- Zr6NbIr5 in No. 65: r²SCAN V/N 18.0 Å3/atom
- SrAg2SiTe4 in No. 23: r2SCAN+rVV10 bulk/shear modulus ratio 2.61, longitudinal wave velocity 2.97 km s⁻¹, transverse sound velocity 1.50 km s⁻¹, average acoustic velocity 1.68 km s⁻¹, Debye temperature (ΘD) 161 K, κ_min 0.34 W/m-K
- WIr2Pt4 in C2/m: r²SCAN V/N 15.0 Å3/atom
- Cu2SnTe2 in No. 15: HSE06 theoretical minimum direct energy gap 0.49 eV, theoretical band-gap energy (incl. SOC) 0.37 eV, theoretical min. direct gap (incl. SOC) 0.47 eV
- KBaTiF6 in C2/c: r2SCAN+U Ti local moment 0.72 μB
- RhAuBi4 in No. 123: r2SCAN+rVV10 occupation n_4d per Rh atom 8.5, band center ε_4d − EF of occupied Rh states -2.35 eV, occupation n_5d per Au atom 9.6, band center ε_5d − EF of occupied Au states -4.95 eV, occupation n_6s per Bi atom 1.9, band center ε_6s − EF of occupied Bi states -10.92 eV
- LiGeVTe3 in No. 11: r2SCAN+rVV10 E above hull 62 meV/atom, atomization energy per atom 3.54 eV atom⁻¹, crystal density 5.61 g/cm3, SOC-corrected formation energy -0.513 eV atom⁻¹
- BaPd2Si2 in No. 12: r²SCAN width of the hyperbolic region 0.00 eV, interband ε2 averaged over 800–2500 nm 14
- BaCo(SeO3)2 in No. 15: r2SCAN+U dE_g/dP 35.8 meV/GPa, theoretical band-gap deformation potential dE_g/d ln V -1.18 eV, theoretical derivative of the smallest direct gap with respect to ln V -1.18 eV, d ln μ/d ln V of the magnetic moment μ -0.01, K 33.0 GPa
- La2Rh2Ir3B4 in No. 69: r²SCAN ε2 at 0.5 eV excluding the intraband (Drude) term 15, ε2 at 0.75 eV excluding the intraband (Drude) term 13, ε2 at 1 eV excluding the intraband (Drude) term 14, ε2 at 1.25 eV excluding the intraband (Drude) term 30, ε2 at 1.5 eV excluding the intraband (Drude) term 25, ε2 at 2 eV excluding the intraband (Drude) term 23
- Rb2KMoO4 in No. 5: r2SCAN+U minimum molybdenum–oxygen bond distance d_min 1.84 Å, minimum potassium–oxygen bond distance d_min 2.61 Å, minimum rubidium–oxygen bond distance d_min 2.76 Å
- Cs3Hg2SnBr9 in No. 164: r2SCAN+rVV10 reflectance (λ = 450 nm) 15 %, reflectance (λ = 550 nm) 9 %, reflectance (λ = 633 nm) 7 %, reflectance (λ = 650 nm) 7 %